Calculated properties

| formula | case | theory | quadrupole coupling eQVzz/h of ²⁷Al [MHz] | net spin on the atom (in its Voronoi cell) [electrons] |
|---|---|---|---|---|
| corundum (Al$_{2}$O$_{3}$) | O-C pair ($\mathrm{O_{i}}$–$\mathrm{C_{Al}}$), charge +2, spin 1/2, about C1 symmetry, nucleus: Al with 6 O at 1.79 to 2.10 Å, 1.93 Å from the atom with the most spin | r2SCAN on HSE06 geometries | 2.92 | -0.006 |
| AlN | C interstitial defect ($\mathrm{C_{i}}$), charge +1, spin 1/2, about Cs symmetry, nucleus: Al with 4 N at 1.85 to 1.91 Å, 1.91 Å from the atom with the most spin | PBEsol on HSE06 geometries | 16.0 | 0.013 |